At the r²SCAN with HSE06's shift level, a-Hf0.65Y0.35O0.87N0.63 (remark: a learned potential made the glass) shows a calculated Tauc band gap of 3.32 eV and a refractive index at 633 nm of 2.361. At the r²SCAN with HSE06's shift level, a-Si0.79Ge0.21O2 (remark: a learned potential made the glass) shows a calculated Tauc band gap of 5.97 eV and a refractive index at 633 nm of 1.503. At the r²SCAN with HSE06's shift level, a-Sb38Te27In20Se15 (remark: a learned potential made the glass; this method failed a lab check: Tauc gap, between like materials) shows a calculated Tauc band gap of 0.290 eV. At the r²SCAN with HSE06's shift level, a-La2O3-ZrO2 (39.9 mol% La2O3, balance ZrO2) (remark: a learned potential made the glass) shows a calculated Tauc band gap of 5.17 eV and a refractive index at 633 nm of 2.096. According to r²SCAN with HSE06's shift, a-Te37Se32Si31 (remark: a learned potential made the glass; this method failed a lab check: Tauc gap, between like materials) has a calculated Tauc band gap of 1.53 eV. According to r²SCAN with HSE06's shift, a-Bi2O3-Al2O3-Ta2O5 (32 mol% Al2O3 and 7 mol% Ta2O5, balance Bi2O3) (remark: a learned potential made the glass) has a calculated Tauc band gap of 3.47 eV and a refractive index at 633 nm of 2.218. According to r²SCAN with HSE06's shift, amorphous Si72Y28 oxynitride with 23% N (remark: a learned potential made the glass) has a calculated Tauc band gap of 5.28 eV and a refractive index at 633 nm of 1.775. According to r²SCAN with HSE06's shift, amorphous Sn63Ge27Zn10 oxide (remark: a learned potential made the glass) has a calculated Tauc band gap of 2.35 eV and a refractive index at 633 nm of 2.019. At the r²SCAN with HSE06's shift level, a-Se49Ge40Sb11 (remark: a learned potential made the glass; this method failed a lab check: Tauc gap, between like materials) shows a calculated Tauc band gap of 0.887 eV. At the r²SCAN with HSE06's shift level, a-Al2O3-HfO2-La2O3-MgO (26.6 mol% Al2O3, 18.2 mol% MgO and 13.3 mol% La2O3, balance HfO2) (remark: a learned potential made the glass) shows a calculated Tauc band gap of 5.77 eV and a refractive index at 633 nm of 1.895. At the r²SCAN with HSE06's shift level, a-Si0.91Al0.09O0.32N1.09 (remark: a learned potential made the glass) shows a calculated Tauc band gap of 4.62 eV and a refractive index at 633 nm of 1.948. At the r²SCAN with HSE06's shift level, a-Hf0.73Al0.27O1.45N0.28 (remark: a learned potential made the glass) shows a calculated Tauc band gap of 4.56 eV and a refractive index at 633 nm of 2.126. At the r²SCAN with HSE06's shift level, amorphous La45Ti31W24 oxide (remark: a learned potential made the glass) shows a calculated Tauc band gap of 4.37 eV and a refractive index at 633 nm of 2.102. According to r²SCAN with HSE06's shift, a-Zr0.76Mg0.24O0.92N0.56 (remark: a learned potential made the glass) has a calculated Tauc band gap of 3.18 eV and a refractive index at 633 nm of 2.410. At the r²SCAN with HSE06's shift level, amorphous Ge33Te40Se27 (remark: a learned potential made the glass; this method failed a lab check: Tauc gap, between like materials) shows a calculated Tauc band gap of 0.770 eV. At the r²SCAN with HSE06's shift level, amorphous Al36Mg36Hf28 oxide (remark: a learned potential made the glass) shows a calculated Tauc band gap of 5.75 eV and a refractive index at 633 nm of 1.814. At the r²SCAN with HSE06's shift level, a-La2O3-ZrO2-Ta2O5 (41.7 mol% La2O3 and 9.8 mol% Ta2O5, balance ZrO2) (remark: a learned potential made the glass) shows a calculated Tauc band gap of 5.06 eV and a refractive index at 633 nm of 2.107. At the r²SCAN with HSE06's shift level, a-Te62S24Ge14 (remark: a learned potential made the glass; this method failed a lab check: Tauc gap, between like materials) shows a calculated Tauc band gap of 0.683 eV. At the r²SCAN with HSE06's shift level, a-La2O3-TiO2 (49.3 mol% La2O3, balance TiO2) (remark: a learned potential made the glass) shows a calculated Tauc band gap of 4.67 eV and a refractive index at 633 nm of 2.115. According to r²SCAN with HSE06's shift, a-Ta2O5-TiO2-Nb2O5-ZrO2 (29.2 mol% TiO2, 16.9 mol% ZrO2 and 13.1 mol% Nb2O5, balance Ta2O5) (remark: a learned potential made the glass) has a calculated Tauc band gap of 4.36 eV and a refractive index at 633 nm of 2.186. According to r²SCAN with HSE06's shift, a-As50Se36Sb14 (remark: a learned potential made the glass; this method failed a lab check: Tauc gap, between like materials) has a calculated Tauc band gap of 1.10 eV. According to r²SCAN with HSE06's shift, a-ZrO2-Y2O3-TiO2 (21.2 mol% Y2O3 and 7.3 mol% TiO2, balance ZrO2) (remark: a learned potential made the glass) has a calculated Tauc band gap of 4.82 eV and a refractive index at 633 nm of 2.118. According to r²SCAN with HSE06's shift, amorphous Si42Te58 (remark: a learned potential made the glass; this method failed a lab check: Tauc gap, between like materials) has a calculated Tauc band gap of 1.28 eV. According to r²SCAN with HSE06's shift, a-MgO-Al2O3-B2O3 (20.8 mol% Al2O3 and 18.1 mol% B2O3, balance MgO) (remark: a learned potential made the glass) has a calculated Tauc band gap of 5.48 eV and a refractive index at 633 nm of 1.624.